Task: estimate the DFT (r2SCAN) result for LiTlOs2O8 (space group C2/m).
Answer: partial DOS of Tl 6s states at E_F per eV and Tl atom 0.004, partial DOS of Tl 6p states at E_F per eV and Tl atom 0.010, partial DOS of Os 5d states at E_F per eV and Os atom 0.12 and partial DOS of O 2p states at E_F per eV and O atom 0.042

Q: What does DFT (r2SCAN) give for CaMg2Pd4Sn (space group R-3m)?
A: The partial DOS of Ca 3d states at E_F per eV and Ca atom is 0.27, the partial DOS of Pd 4d states at E_F per eV and Pd atom is 0.18, the partial DOS of Sn 5s states at E_F per eV and Sn atom is 0.056 and the partial DOS of Sn 5p states at E_F per eV and Sn atom is 0.54.

Task: estimate the DFT (r2SCAN) result for Y3CSe2 (space group Fddd).
Answer: partial DOS of Y 4d states at E_F per eV and Y atom 0.47, partial DOS of C 2p states at E_F per eV and C atom 0.065 and partial DOS of Se 4p states at E_F per eV and Se atom 0.053

Q: What does DFT (r2SCAN) give for Sc2Cu2Sn (space group P4/mbm)?
A: The partial DOS of Sc 3d states at E_F per eV and Sc atom is 0.61, the partial DOS of Cu 3d states at E_F per eV and Cu atom is 0.066, the partial DOS of Sn 5s states at E_F per eV and Sn atom is 0.016 and the partial DOS of Sn 5p states at E_F per eV and Sn atom is 0.24.